Calculated properties

Calculations on neutral interstitial H (H<sub>i</sub>) in NbSi [P2<sub>1</sub>3] (32-site supercell, μ_Si at the Si-rich limit) with GGA-PBEsol yield a formation enthalpy of -0.5 eV.